{"formula": "superlattice built from repeated rutile TiO2/SnO2 (100) bilayers", "case": "2 and 1 cation planes in turn, stress-free, space group Pnn2, the ideal rutile cell's axes", "xc": "r2SCAN+rVV10", "remark": "not checked against measurements; the rutile cell can't hold a distortion that may lower it", "cell parameter a [Å]": 4.648, "cell parameter along the b axis [Å]": 4.644, "c-axis lattice constant [Å]": 3.035, "volume per f.u. [Å^3]": 32.76}
{"formula": "In-Ga-Zn oxide (amorphous, 2:1:2 metal atomic ratio)", "case": "Ga atom (bonded to 4 O; 2.73 Å from the defect) at interstitial H (charge +1; as a hydroxyl; nearest metals In at 2.5 Å, Ga at 2.7 Å, In at 2.7 Å, In at 2.9 Å and Ga at 2.9 Å)", "xc": "HSE06 on r2SCAN geometries", "remark": "such values missed their lab check; a learned potential made the glass", "⁷¹Ga quadrupolar coupling constant C_Q [MHz]": -18.8}
{"formula": "Mo3Si (trimolybdenum silicide)", "sg": "Pm-3n", "case": "Cl at an interstitial site (Cl_{i})", "xc": "r2SCAN meta-GGA", "remark": "not checked against measurements; a host atom left its site as it relaxed", "formation energy above that of the most favorable Cl site, at the Mo-rich extreme where the formation energy of a native defect falls to zero [eV]": 4.65, "formation energy above that of the most favorable Cl site, at the Si-rich extreme where the formation energy of a native defect falls to zero [eV]": 4.24, "formation energy above that of the most favorable Cl site, for chemical potentials at the middle of their allowed range [eV]": 3.75}
{"formula": "gas-phase dissociative ionization e⁻ + Nb(NtBu)(OH)2 → Nb(OH)2⁺ + NtBu + 2 e⁻", "xc": "ωB97M-V//ωB97X-D3(BJ)", "remark": "not checked against measurements", "Eth (thermochemical, 0 K) [eV]": 11.99}